Sr4O2SBr2 (space group C2/m, no. 12) / rSCAN (remark: doubtful: it includes the strain energy of another functional's geometry) / ΔEf: -2.66 eV per atom
BeCd2Se3 (space group P3m1) / LDA (remark: doubtful) / orientationally averaged electronic relative permittivity εr,∞: 7.837 / orientationally averaged refractive index in the long-wavelength limit: 2.800